With r2SCAN+rVV10, we obtain for orthorhombic CuSbS(301) surface [Pnma] a work function Φ of 4.79 eV.

With r²SCAN, we obtain for the (211) surface of Mo3Ni [Pm-3n] (no spin) a work function Φ of 4.27 eV.

With r²SCAN, we obtain for orthorhombic BiMoO4(001) surface [Pnna] a work function Φ of 4.57 eV.

With r²SCAN, we obtain for orthorhombic Sr2PdSn6(110) surface [Cmce] a work function Φ of 3.71 eV.